Computed values

GGA-PBE run on ordered MgSn0.25Si0.75N2 (space group C2), substitutional Al on the Si site (Al_Si) (site 2 of 2), substitution level 1/6 finished: net spin magnetization integrated over the cell = 0.941 Bohr magnetons, maximum site-projected spin moment = 0.077 Bohr magnetons
GGA-PBEsol run on Al4AsP3O16 (space group I-4) finished: ΔE_mix vs. I-4 AlAsO4 and I-4 AlPO4 = 2.119 meV/atom
GGA-PBE run on (100) Sn2Pb2Ga surface (space group P2/c), film 12.2 angstroms in thickness finished: density of electronic states g(E) within roughly 0.2 eV on either side of the Fermi level = 0.434 states/eV per atom
PBE+D3(BJ) run on MoTaSe4 (space group Cm) finished: E_f = -0.74 eV/atom
GGA-PBE run on PdNiGe (space group Pmn21), (100) surface, 7.8 Å film finished: density of electronic states g(E) within roughly 0.2 eV on either side of the Fermi level = 0.614 states/eV per atom
GGA-PBEsol run on dhcp Pd (space group P63/mmc), (0001) surface, 15.8 Å film finished: surface energy = 1.63 J/m2; vs lab value: Pd (fcc, Fm-3m): mean surface energy = 2.1 J/m²
GGA-PBE run on TiSi3C4 (space group P3m1), In substituting for Si (site 1 of 3), 1 in 12 (remark: doubtful) finished: substitution energy = 4.02 eV
GGA-PBE run on (001) rutile VO2 surface, film 4.3 angstroms in thickness finished: vacuum work function = 4.93 eV; vs lab value: VO2 (P21/c): work function = 4.81 eV
GGA-PBE run on ordered Cd0.6Zn0.4S0.6Se0.4 (space group Cm), substitutional Sb on the S site (Sb_S) (next to 1 Cd and 3 Zn), substitution level 1/9 (remark: doubtful: it includes the strain energy of another functional's geometry) finished: substitution energy = 2.89 eV
HSE06@PBE run on (010) ordered Mg0.5Zn0.5O surface (space group Cm), film 4.9 angstroms in thickness finished: electron affinity = 3.15 eV
PET-OMat-S+D3(BJ) (machine-learned potential) run on SnGeS4 (space group P2/m) finished: average volume per atom = 21.4 Å^3/atom
GGA-PBE run on FeB (space group Pnma) finished: net magnetic moment μ = 0.56 μB per atom; vs lab value: saturation moment per atom = 0.56 μB (extrapolated to 0 K)
GGA-PBEsol run on (11-20) ordered Ge0.25Si0.75 surface (space group R3m), H-capped slab of thickness 5.8 Å finished: distance between the slab's top and bottom atomic planes, not counting H = 3.896 Å, closest contact distance among atoms other than hydrogen = 2.343 Å
RPBE run on (10-10) In2AlGa3N6 surface (space group P31m), film 14.8 angstroms in thickness finished: theoretical lowest direct band-gap energy E_dir = 1.344 eV
DFT-LDA run on TiGe2O6 (space group C2) finished: electron band mass = 1.22 m₀
r²SCAN run on Mo3TiN4 (space group P-6m2) finished: density of electronic states g(E) within roughly 0.4 eV on either side of the Fermi level = 0.428 states/eV per atom
r²SCAN run on (100) ordered Ta0.25Nb0.75S2 surface (space group Cmmm), film 8.5 angstroms in thickness finished: surface energy = 0.38 J/m2
DFT-LDA run on BiSnSbTe4 (space group R3m), neutral Sn vacancy (V_Sn), 28-atom cell, chemical potentials of the pure elements (remark: doubtful: it includes the strain energy of another functional's geometry) finished: E_f = 1.56 eV
r²SCAN run on TaTiSi4 (space group Amm2), neutral Si vacancy (V_Si) (site 2 of 4), 30-atom cell, chemical potentials of the pure elements finished: E_f = -0.67 eV
DFT-LDA run on In2AsBi (space group P4mm), ultrathin sheet, 2-layer (remark: doubtful) finished: vacuum work function = 4.17 eV
optB88-vdW run on MoNbN2 (space group P3m1) finished: density of electronic states g(E) within roughly 0.4 eV on either side of the Fermi level = 0.337 states/eV per atom
r2SCAN+rVV10 run on ScMg (space group P4/mmm) finished: density of electronic states g(E) within roughly 0.4 eV on either side of the Fermi level = 0.985 states/eV per atom
GGA-PBEsol run on ZrSrO2 (space group R3m) finished: lattice constant a = 3.629 Å, lattice parameter c = 19.68 Å, crystallographic density Dx = 4.681 g cm⁻³, mean nearest-neighbor separation = 2.130 Å, closest atom–atom distance = 1.998 Å
PET-OMAD-S (machine-learned potential) run on (11-20) ordered In0.5Ga0.5P0.5As0.5 surface (space group R3m), film 4.1 angstroms in thickness finished: surface energy = 0.50 J/m2
HSE06@PBE run on In3Se2S (space group Cm) finished: theoretical lowest direct band-gap energy E_dir = 1.022 eV
PBE+D3(BJ) run on ordered MoS1.75Se0.25 (space group P3m1) finished: lattice constant a = 3.164 Å, lattice parameter c = 24.34 Å
MS2 run on wurtzite AlN (space group P63mc), (10-10) surface, 8.1 Å film finished: IP = 5.70 eV; vs lab value: AlN (P63mc): ionisation energy = 9.5 eV (air-exposed epitaxial film, unchanged after sputter and anneal, synchrotron ARUPS)
DFT-LDA run on (001) BiIn surface (space group P4/nmm), film 15.0 angstroms in thickness (remark: doubtful: it includes the strain energy of another functional's geometry) finished: surface energy = 0.32 J/m2
GGA-PBE run on ordered CdS0.5Te0.5 (space group P3m1) finished: theoretical ε(lowest unoccupied) − ε(highest occupied) = 0.128 eV
DFT-LDA run on Hf2CrN3 (space group P-3m1) finished: density of electronic states g(E) within roughly 0.4 eV on either side of the Fermi level = 0.353 states/eV per atom, spin polarization P close to the Fermi level = -7.97 %, maximum site-projected spin moment = 1.845 Bohr magnetons
GGA-PBEsol run on (10-10) ZnMg2O3 surface (space group P-3m1), film 7.8 angstroms in thickness finished: electron affinity = 3.93 eV
HSE06@PBE run on (010) SnGe2Te3 surface (space group Cm), film 6.4 angstroms in thickness finished: IP = 4.78 eV